Zn$_{2}$SeS (space group No. 156), manganese replacing zinc (MnZn), site 1b at 1/3 2/3 0.48, in the growth that favours it most
functional: r2SCAN with HSE06 band edges
E$_{form}$ (E$_{F}$ at midgap): 0.24 eV

Na2Au (space group I4/mcm), 197Au Mössbauer spectrum
functional: DFT (r2SCAN)
Au quadrupole splitting: -3.25 mm/s
electric field gradient V$_{zz}$ at Au: -30.6 ×10²¹ V/m²
gold electric field gradient (EFG) asymmetry parameter: 0.00